DFT results

| Compound | Case | Method | Remark | Quadrupole coupling C_Q of ¹⁷O [MHz] |
|---|---|---|---|---|
| a-In–Ga–Zn–O with cation ratio In:Ga:Zn = 3:1:1 | O atom (bonded to 3 In and 1 Ga; 3.33 Å from the defect) at an O vacancy (charge +2; the missing O was bonded to 4 In; nearest metals In at 2.2 Å, In at 2.4 Å, In at 2.5 Å, In at 2.8 Å and Zn at 3.3 Å) | LAK on r2SCAN geometries | such values missed their lab check; a learned potential made the glass; includes a lasting rearrangement of the glass; the sign means little, as η is near 1 | 1.76 |
| amorphous In-Ga-O with In:Ga = 1:5 | O atom (bonded to 3 Ga; 3.63 Å from the defect) at an O vacancy holding one H (charge -1; as H on metal; the missing O was bonded to 1 In and 2 Ga; nearest metals Ga at 1.8 Å, In at 2.1 Å, Ga at 2.1 Å, Ga at 3.4 Å and Ga at 3.6 Å) | LAK on r2SCAN geometries | such values missed their lab check; a learned potential made the glass; metals trap two of the electrons, and in HSE06 such forms are almost never as stable as charge +1 | 5.17 |